Simulation summary

tetragonal AgCuHgGeSe4 (I-4, No. 82), -1% biaxial strain parallel to (100); HISS; calculated minimum direct band gap: 0.904 eV; E(ε) − E(0): 1.169 meV/atom; average in-plane stress (tensile positive): -0.717 GPa
InGaAl2N3As (Pm); DFT (r2SCAN); cell volume per atom: 14.3 Å^3/atom
monoclinic AlBiO3 (C2/m, No. 12); DD-r²SCANH; calculated bandgap energy: 4.45 eV
triclinic MgGaAlSeS2Te (P1, No. 1), -0.8% biaxial strain parallel to (001); DFT (PBEsol) (remark: without LO-TO splitting); top zone-centre optical mode: 426 cm⁻¹
trigonal InAl2N3 (P-3m1, No. 164); DFT (PBEsol); calculated minimum direct band gap: 2.931 eV
rhombohedral RbLi2As (R-3m, No. 166); DFT (LDA); ΔEf: -0.62 eV atom⁻¹
trigonal Ta2MoSe4Te2 (P3m1, No. 156), under uniaxial strain of -1.2% in the [11-20] direction; MS1; average DOS within approximately ±0.2 eV of the Fermi level: 0.681 states/eV per atom
orthorhombic MgLaCuZn (Imm2, No. 44); DFT (r2SCAN); a-axis lattice constant: 4.918 Å; unit-cell edge length b: 4.925 Å; length of lattice vector c: 6.967 Å; crystallographic density Dx: 5.749 g/cm^3; mean nearest-neighbour (NN) spacing: 3.013 Å; average bond length from Cu to its 8 closest atoms: 3.015 Å
rhombohedral Al2In2GaN5 (R-3m, No. 166); MACE-MPA-0 (machine-learned potential); ΔEf: -0.29 eV atom⁻¹
Co2Ir2Ni (Cm); DFT (PBEsol); average DOS within approximately ±0.4 eV of the Fermi level: 1.416 states/eV per atom; spin polarization around the Fermi energy: -13.10 %; Hill shear modulus: 153.2 GPa; polycrystalline Young's modulus (Hill): 388.9 GPa; largest normal-mode wavenumber at the simulation cell's Brillouin-zone center: 252.7 cm⁻¹; largest local spin magnetic moment μ_spin: 1.073 Bohr magnetons
tetragonal RuCo8 (I4/mmm, No. 139); DFT (LDA); average DOS within approximately ±0.2 eV of the Fermi level: 1.711 states/eV per atom; spin polarization around the Fermi energy: -24.04 %; largest local spin magnetic moment μ_spin: 1.497 Bohr magnetons
trigonal LaPbSbO6 (P312, No. 149), at 20 GPa; mBJ; calculated minimum direct band gap: 3.974 eV
W2RuPt (I4/mmm); optB88-vdW; ΔEf: -0.16 eV atom⁻¹
Pt3GeSi2 (Cm), on the lattice of Pt3PdSi2; hybrid DFT (HSE06); average DOS within approximately ±0.2 eV of the Fermi level: 0.284 states/eV per atom
trigonal Ti5VC3 (P31m, No. 157); PET-OMAD-S (machine-learned potential); cell volume per atom: 12.5 Å^3/atom
rhombohedral CaSc2ZrO6 (R-3, No. 148); SevenNet-0 (machine-learned potential) (remark: without LO-TO splitting); top zone-centre optical mode: 592 cm⁻¹